First-principles data

Compound & Symmetry & System & Theory & Remark & Result \\
\hline
Cs1 S2 V1 & C2/c & -3% [010] uniaxial strain, lateral dimensions fixed & PBEsol+DMFT & - & maximum long-time d-shell magnetic moment in the paramagnetic phase 0.780 Bohr magnetons; max. instantaneous d moment 1.847 Bohr magnetons; quasiparticle mass enhancement 1.996 \\
Sc1 Ti3 & Cmcm & - & PBEsol+DMFT & - & maximum long-time d-shell magnetic moment in the paramagnetic phase 0.147 Bohr magnetons; max. instantaneous d moment 1.691 Bohr magnetons; quasiparticle mass enhancement 1.190 \\
B8 Cr3 V1 & P6/mmm & - & PBEsol+DMFT & - & maximum long-time d-shell magnetic moment in the paramagnetic phase 0.970 Bohr magnetons; max. instantaneous d moment 2.110 Bohr magnetons; quasiparticle mass enhancement 2.242 \\
B2 TiRu & - & sheared by +4.5% between the [001] and [110] axes & PBEsol+DMFT & - & maximum long-time d-shell magnetic moment in the paramagnetic phase 0.064 Bohr magnetons; max. instantaneous d moment 1.556 Bohr magnetons; quasiparticle mass enhancement 1.118 \\
fluorite-type nickel disilicide & - & +2% axial strain in the [110] direction & PBEsol+DMFT & - & maximum long-time d-shell magnetic moment in the paramagnetic phase 0.025 Bohr magnetons; max. instantaneous d moment 0.974 Bohr magnetons; quasiparticle mass enhancement 1.062 \\
Cu4 Ti3 & I4/mmm & - & PBEsol+DMFT & - & maximum long-time d-shell magnetic moment in the paramagnetic phase 0.369 Bohr magnetons; max. instantaneous d moment 1.698 Bohr magnetons; quasiparticle mass enhancement 1.339 \\
A15 Mo$_{3}$Sn & - & - & PBEsol+DMFT & - & maximum long-time d-shell magnetic moment in the paramagnetic phase 0.095 Bohr magnetons; max. instantaneous d moment 1.768 Bohr magnetons; quasiparticle mass enhancement 1.120 \\
Al7 Co1 & Fm$\bar{3}$m & - & PBEsol+DMFT & - & maximum long-time d-shell magnetic moment in the paramagnetic phase 0.203 Bohr magnetons; max. instantaneous d moment 1.381 Bohr magnetons; quasiparticle mass enhancement 1.163 \\
FeB-type titanium monosilicide & Pnma & (001)-plane biaxial strain: +1%, cell clamped out of plane & PBEsol+DMFT & - & maximum long-time d-shell magnetic moment in the paramagnetic phase 0.063 Bohr magnetons; max. instantaneous d moment 1.639 Bohr magnetons; quasiparticle mass enhancement 1.140 \\
Hg1 Mn4 Se1 Te4 & I$\bar{4}$ & lattice fixed to that of Cd$_{4}$HgSeTe$_{4}$ & PBEsol+DMFT & - & maximum long-time d-shell magnetic moment in the paramagnetic phase 4.849 Bohr magnetons; max. instantaneous d moment 4.865 Bohr magnetons \\
Cu1 Fe1 N1 & P4/nmm & - & PBEsol+DMFT & - & maximum long-time d-shell magnetic moment in the paramagnetic phase 1.528 Bohr magnetons; max. instantaneous d moment 2.267 Bohr magnetons; quasiparticle mass enhancement 2.860 \\
Li1 Pd2 Sn1 & Fm$\bar{3}$m & - & PBEsol+DMFT & - & maximum long-time d-shell magnetic moment in the paramagnetic phase 0.004 Bohr magnetons; max. instantaneous d moment 0.631 Bohr magnetons; quasiparticle mass enhancement 1.014 \\
Mo2 Si8 V1 W1 & Pmmm & - & PBEsol+DMFT & - & maximum long-time d-shell magnetic moment in the paramagnetic phase 0.212 Bohr magnetons; max. instantaneous d moment 1.799 Bohr magnetons; quasiparticle mass enhancement 1.120 \\
ThCr2Si2-type LaNi$_{2}$As$_{2}$ & - & (001) plane strained biaxially by -1.5% & PBEsol+DMFT & - & maximum long-time d-shell magnetic moment in the paramagnetic phase 0.050 Bohr magnetons; max. instantaneous d moment 0.981 Bohr magnetons; quasiparticle mass enhancement 1.195 \\
Ni1 Ru2 W1 & P4/mmm & - & PBEsol+DMFT & - & maximum long-time d-shell magnetic moment in the paramagnetic phase 0.075 Bohr magnetons; max. instantaneous d moment 1.529 Bohr magnetons; quasiparticle mass enhancement 1.217 \\
In1 Rh2 Zn1 & Fm$\bar{3}$m & - & PBEsol+DMFT & - & maximum long-time d-shell magnetic moment in the paramagnetic phase 0.046 Bohr magnetons; max. instantaneous d moment 1.113 Bohr magnetons; quasiparticle mass enhancement 1.145 \\
ScNb2Mn3 & P4/mmm & at 4 GPa & PBEsol+DMFT & doubtful: the result may owe much to the strain of another method's geometry & maximum long-time d-shell magnetic moment in the paramagnetic phase 1.133 Bohr magnetons; max. instantaneous d moment 2.307 Bohr magnetons; quasiparticle mass enhancement 1.980 \\
Ta2 Ti1 W3 & P4/mmm & - & PBEsol+DMFT & - & maximum long-time d-shell magnetic moment in the paramagnetic phase 0.136 Bohr magnetons; max. instantaneous d moment 1.592 Bohr magnetons; quasiparticle mass enhancement 1.030 \\
Cu2 Ge1 O4 & Fddd & (110) plane strained biaxially by +1% & PBEsol+DMFT & - & maximum long-time d-shell magnetic moment in the paramagnetic phase 0.855 Bohr magnetons; max. instantaneous d moment 0.939 Bohr magnetons \\
Al1 Ga1 Ni1 & Amm2 & - & PBEsol+DMFT & - & maximum long-time d-shell magnetic moment in the paramagnetic phase 0.038 Bohr magnetons; max. instantaneous d moment 0.960 Bohr magnetons; quasiparticle mass enhancement 1.104 \\
BaTiO3 & R-3 & - & PBEsol+DMFT & - & maximum long-time d-shell magnetic moment in the paramagnetic phase 0.000 Bohr magnetons; max. instantaneous d moment 1.177 Bohr magnetons \\
Hf4 Pd1 Pt1 & P4/mmm & +1.2% axial strain in the [001] direction & PBEsol+DMFT & - & maximum long-time d-shell magnetic moment in the paramagnetic phase 0.011 Bohr magnetons; max. instantaneous d moment 0.805 Bohr magnetons; quasiparticle mass enhancement 1.004 \\
LiLuPdSn & F-43m & - & PBEsol+DMFT & - & maximum long-time d-shell magnetic moment in the paramagnetic phase 0.000 Bohr magnetons; max. instantaneous d moment 0.744 Bohr magnetons \\
C2 S1 Se1 V4 & P$\bar{6}$m2 & lattice fixed to that of Ti$_{4}$C$_{2}$SSe & PBEsol+DMFT & - & maximum long-time d-shell magnetic moment in the paramagnetic phase 0.317 Bohr magnetons; max. instantaneous d moment 1.844 Bohr magnetons; quasiparticle mass enhancement 1.370 \\